First-principles data

Task: estimate the r2SCAN result for the Co<sub>8</sub>Ir<sub>8</sub>Sc<sub>6</sub>Si<sub>7</sub>(110) surface (space group Fm-3m).
Answer: surface energy γ 2.07 J m-2

Task: estimate the r2SCAN result for Fe<sub>6</sub>VW (space group P-6m2).
Answer: volumetric mass density 9.52 g/cm^3, decomposition energy ΔE<sub>d</sub> (compound minus competing phases) 275 meV per atom, cohesive energy 4.88 eV atom⁻¹ and DOS at the Fermi level 0.59 per eV per atom

Task: estimate the r2SCAN result for FeCo4Al (space group C2/m).
Answer: ΔE<sub>f</sub> -0.20 eV atom⁻¹

Task: estimate the r2SCAN+U result for AlBO<sub>4</sub>V (space group P4<sub>1</sub>22).
Answer: maximum on-site magnetic moment 1.93 μ_B, saturation magnetization 0.00 T and energy gain of the FM state over the most stable alternative spin configuration -510 meV per magnetic atom

Q: What does RPBE give for Fe<sub>10</sub>Ge<sub>2</sub>Y (space group Immm) (compare: mixture)?
A: The V<sub>0</sub> (RPBE) is 13.57 Å^3/atom, the formation energy computed using the RPBE functional is -0.144 eV atom⁻¹ and the RPBE max. site moment is 2.57 μ_B.

Q: What does r2SCAN give for the (100) surface of V2P (space group Pnnm)?
A: The surface energy γ is 2.11 J m-2.

Task: estimate the r2SCAN result for CuNiW<sub>2</sub> (space group Pbcm).
Answer: atomic volume 13.5 Å^3/atom

Task: estimate the r2SCAN+rVV10 result for Ag<sub>2</sub>InO<sub>6</sub>Sb (space group Fmmm).
Answer: calculated bandgap 0.13 eV

Q: What does revTPSS give for Mn2Ni6GaGe (space group R-3m)?
A: The ΔE<sub>f</sub> is -0.25 eV atom⁻¹.

Q: What does r2SCAN give for CaGdNbO<sub>6</sub>Ti (space group Cc)?
A: The net magnetization is 0.50 μ_B/atom.

Q: What does r2SCAN give for Ti4Fe8Sn3Sb (space group Pm-3m)?
A: The net magnetization is 0.00 μ_B/atom.

Task: estimate the r2SCAN result for Al7C (space group P-1).
Answer: volumetric mass density 2.76 g/cm^3, decomposition energy ΔE<sub>d</sub> (compound minus competing phases) 78 meV per atom, cohesive energy 4.08 eV atom⁻¹ and DOS at the Fermi level 0.28 per eV per atom